First-principles data

We ran r²SCAN+D3(BJ) on BiSAt in P2₁/m, monoclinic (+3% uniaxial deformation along [100]) and found that its softest optical mode frequency at q = 0 (negative if unstable) is 37.15 cm⁻¹.

We ran GGA-PBEsol on Li2SiSe3 in Cc and found that its softest optical mode frequency at q = 0 (negative if unstable) is 53.15 cm⁻¹, its mean electronic dielectric constant ε∞ is 5.309 and its long-wavelength index of refraction (isotropic average) is 2.304.

We ran SevenNet-0 (machine-learned potential) on WRu2Pd in P4/mmm and found that its softest optical mode frequency at q = 0 (negative if unstable) is 70.71 cm⁻¹.

We ran EAM (force field) on Au₃AgCu₂ in P4/mmm, tetragonal and found that its softest optical mode frequency at q = 0 (negative if unstable) is 49.31 cm⁻¹.

When Al₂PSb in Cm, monoclinic is calculated with PET-OMAD-S (machine-learned potential), the softest optical mode frequency at q = 0 (negative if unstable) is 53.47 cm⁻¹.

We ran GGA-PBEsol on Ti₄Ni₄In₂BiSb in I-4, tetragonal and found that its softest optical mode frequency at q = 0 (negative if unstable) is 89.47 cm⁻¹.

We ran r²SCAN on InSc3O6 in R-3 and found that its softest optical mode frequency at q = 0 (negative if unstable) is 138.7 cm⁻¹, its direction-averaged lattice contribution to the thermal conductivity at 300 K is 10.04 W/m-K, its phonon thermal conductivity perpendicular to the c-axis at 300 K is 11.26 W/m-K and its directionally averaged lattice thermal conductivity at 300 K without isotope scattering is 10.05 W/m-K.

We ran r²SCAN on CuScSe2 in P3m1 and found that its softest optical mode frequency at q = 0 (negative if unstable) is 80.04 cm⁻¹.

We ran rVV10 on Sr₂SI₂ in R-3m, rhombohedral and found that its softest optical mode frequency at q = 0 (negative if unstable) is 46.90 cm⁻¹.

When Fe3Ga2Al in P4/mmm is calculated with BEEF-vdW, the softest optical mode frequency at q = 0 (negative if unstable) is 136.1 cm⁻¹.

We ran GGA-PBEsol on LiAlSe2 in I-42d and found that its softest optical mode frequency at q = 0 (negative if unstable) is 71.97 cm⁻¹, its mean electronic dielectric constant ε∞ is 5.107, its long-wavelength index of refraction (isotropic average) is 2.260 and its birefringence Δn (ne − no) is 0.052.

When M-YTaO4 in C2/c (+3% uniaxial strain along [100], other dimensions held) is calculated with HSE06, the softest optical mode frequency at q = 0 (negative if unstable) is 101.8 cm⁻¹.